First-principles data

Within r²SCAN, Fe1 Na4 O3 (Cc, monoclinic) is found to have a highest spin magnetic moment among all atomic sites of 3.490 Bohr magnetons.
SrPbPI (R3m) was studied in r2SCANh, where its computed bandgap equals 2.19 eV.